According to transition-state theory on r²SCAN+rVV10, the reaction toluidine → C7H8N* + H* (by C-H scission; toluidine = p-toluidine) on clean (0001) surface of ruthenium (supercell area 1.01 nm², p_gas = 10 Pa) (remark: this method missed its lab check on sticking probabilities; assumes that the H is carried off) has a log10 of the net rate per site in s⁻¹, ignoring competing reactions (150 °C) of 4.2, a log10 of the net rate per site in s⁻¹, ignoring competing reactions (250 °C) of 4.3, a log10 of the net rate per site in s⁻¹, ignoring competing reactions (350 °C) of 4.3 and a log10 of the net rate per site in s⁻¹, ignoring competing reactions (450 °C) of 4.3.